We ran HSE06 ΔSCF on r²SCAN+rVV10 geometries on a C atom (in C2H6In; bonded to 3 H and In; one of 2 alike) of reacted InMe3 (split into C2H6In (on F) and CH3 (on Hf)) on fluorinated monoclinic HfO2(-111), with 18.3 F per nm² (coverage 0.76 per nm²) (remark: not checked against measurements; the surface is metastable, as it has a lower form; other products may be lower) and found that its core-level C 1s binding-energy shift (relative to C bonded to 3 H and In in gaseous InMe3) is 1.15 eV.
We ran PBEsol ΔSCF on r²SCAN+rVV10 geometries on a C atom (in C6H15O3Si; bonded to 3 H and C; one of 3 alike) of the adsorbed product of the step Si-H* + Si(OEt)4 → Si-Si(OEt)3* + EtOH on Si(100)-(2×1) with the dangling bond of every dimer atom saturated by one H (coverage 0.85 per nm²) (remark: not checked against measurements; the product may have lower forms) and found that its core-level C 1s binding-energy shift (relative to C bonded to 3 H and C in gaseous Si(OEt)4) is -0.65 eV.
We ran r²SCAN ΔSCF on a pair made of hydrogen at an interstitial site and a vacancy on the silicon sublattice in 4H-SiC (4H polytype, charge -3, on the Si site with 4 C at 1.88 to 1.89 Å, atom: C with 3 Si at 1.77 to 1.78 Å, 2.1 Å from the defect) (remark: such values missed their lab check) and found that its core-level C 1s binding-energy shift (relative to the same site in the perfect crystal) is -2.97 eV, its core-level C 1s binding-energy shift (relative to the mean over C's sites in the perfect crystal) is -3.00 eV, its initial-state part of the C 1s shift (relative to the same site in the perfect crystal) is -2.83 eV and its final-state (screening) part of the C 1s shift (relative to the same site in the perfect crystal) is -0.14 eV.
When a C atom (in a molecule with no bond to the surface; bonded to N and 2 C) of intact adsorbed aniline on amorphous SiO2 with 4.1 Si-CH3 per nm² (coverage 0.69 per nm²) is calculated with r²SCAN ΔSCF on r²SCAN+rVV10 geometries (remark: not checked against measurements; one small patch, and a learned potential made the glass), the core-level C 1s binding-energy shift (relative to C bonded to N and 2 C in gaseous aniline) is -1.24 eV, the initial-state part of the C 1s shift (relative to C bonded to N and 2 C in gaseous aniline) is -0.35 eV and the final-state (screening) part of the C 1s shift (relative to C bonded to N and 2 C in gaseous aniline) is -0.89 eV.
When a C atom (bonded to H and 2 C; one of 4 alike) of intact adsorbed benzotriazole on clean α-Al₂O₃(0001) (coverage 0.73 per nm²) is calculated with r²SCAN ΔSCF on r²SCAN+rVV10 geometries (remark: not checked against measurements; less sure, as electrons probably drifted into a level that the hole pulls down), the core-level C 1s binding-energy shift (relative to C bonded to H and 2 C in gaseous benzotriazole, 1.38 and 1.41 Å from its heavy neighbours) is -0.41 eV and the final-state (screening) part of the C 1s shift (relative to C bonded to H and 2 C in gaseous benzotriazole, 1.38 and 1.41 Å from its heavy neighbours) is -0.73 eV.
When a C atom (bonded to 3 H and O) of intact adsorbed SiMe3(OMe) on Mo(110)-(2×1)-O (θ = 1/2, 3-fold hollow sites) (coverage 0.89 per nm²) is calculated with PBEsol ΔSCF on r²SCAN+rVV10 geometries (remark: not checked against measurements; at best metastable, as a reacted form is lower), the core-level C 1s binding-energy shift (relative to C bonded to 3 H and O in gaseous SiMe3(OMe), after adding the adsorbate-free surface's work function) is -0.88 eV.
We ran PBEsol ΔSCF on r²SCAN+rVV10 geometries on a C atom (bonded to H and 2 C, and to 2 Ru of the surface; one of 2 alike) of intact adsorbed Pt(MeCp)Me3 on bare (0001)-oriented ruthenium surface (coverage 0.99 per nm²) (remark: not checked against measurements; partly dissociated, with a bond stretched by over 18%; at best metastable, as a reacted form is lower) and found that its core-level C 1s binding-energy shift (relative to C bonded to H, 2 C and Pt in gaseous Pt(MeCp)Me3, 1.43, 1.43 and 2.33 Å from its heavy neighbours, after adding the adsorbate-free surface's work function) is -0.24 eV.
We ran r²SCAN ΔSCF on r²SCAN+rVV10 geometries on a C atom (in C2H5; bonded to 2 H and C, and to O of the surface) of reacted GaEt3 (split into C2H5Ga (on Ir and O), C2H5 (on O) and C2H5 (on Ir)) on Ir(111), with a quarter layer of O in fcc hollows (2×2) (coverage 0.98 per nm²) (remark: not checked against measurements; other products may be lower) and found that its core-level C 1s binding-energy shift (relative to C bonded to 2 H, C and Ga in gaseous GaEt3, after adding the adsorbate-free surface's work function) is 1.60 eV, its initial-state part of the C 1s shift (relative to C bonded to 2 H, C and Ga in gaseous GaEt3, after adding the adsorbate-free surface's work function) is 3.24 eV and its final-state (screening) part of the C 1s shift (relative to C bonded to 2 H, C and Ga in gaseous GaEt3, after adding the adsorbate-free surface's work function) is -1.64 eV.